Calculated properties

Pb4AtI7 (space group Cm, #8); DD-r2SCANH; calculated band-gap energy 3.27 eV
TiMo3Se7Te (space group P1, #1), S_Se defect (site 3 of 7), site fraction 1/14; vdW-DF-cx (remark: doubtful: it includes the strain energy of another functional's geometry); energy of substitution -0.69 eV
Zr3CoGe2(001) (space group Pnma, #62), 10.4 Å thick film; HSE12; calculated band-gap energy 0.00 eV
Nb2Co3Cu (space group R-3m, #166), Cu_Co^0 defect, 24-atom supercell, elemental reference states; OFR2 (remark: doubtful: it includes the strain energy of another functional's geometry); formation enthalpy 0.33 eV
hexagonal zirconium monoxide(10-10) (space group P-62m, #189), 12.1 Å thick film; HSE06; calculated band-gap energy 0.00 eV
LaNi2Al5(010) (space group Immm, #71), 10.5 Å thick film; r2SCAN; E_vac − EF 3.98 eV
L12 NbRu3 (space group Pm-3m), Sc substituting for Ru, 1 in 24; r2SCAN+rVV10 (remark: doubtful); energy of substitution 0.26 eV
MgSc4PdCu2 (space group R-3m, #166); r2SCAN; calculated band-gap energy 0.00 eV
6H-SiC (space group P63mc), Cu substituting for Si (site 1 of 3), 1 in 24; GAM; energy of substitution 5.34 eV
TaMo2ReSe8 (space group Pmm2, #25); PBEsol; density of electronic states g(E) within roughly 0.4 eV on either side of the Fermi level 0.429 states/eV per atom; maximum site-projected spin moment 0.000 Bohr magnetons
Mg2Pd3Cu3 (space group Pmmm), Li substituting for Cu (next to 4 Cu, 4 Mg and 4 Pd), 1 in 12; MACE-MPA-0 (machine-learned potential); energy of substitution -0.27 eV
MnHfF6 (space group Fm-3m, #225), V_F^0 defect, calculated in a cell of 32 atoms; r2SCAN; average outward displacement of the defect's nearest neighbors -0.144 Å; maximum host-atom displacement Δr_max 0.261 Å
GaAl3PAs3 (space group P3m1, #156); HISS; calculated maximum gap around the Fermi energy 2.351 eV; calculated energy gap between occupied and unoccupied states 2.351 eV
CdZn4S4Se (space group I-4m2), (100) surface, 7.8 Å film; HSE06; mean distance to the closest neighbouring atom 2.331 Å; slab thickness between the outermost nuclei 6.446 Å; shortest interatomic distance 2.283 Å
BaIn4Ge2 (space group P42/mnm, #136); r2SCAN; density of electronic states g(E) within roughly 0.4 eV on either side of the Fermi level 0.450 states/eV per atom
Pt5Pd (space group P4/mmm, #123), Cd_Pd defect, site fraction 1/4; r2SCAN; energy of substitution -0.95 eV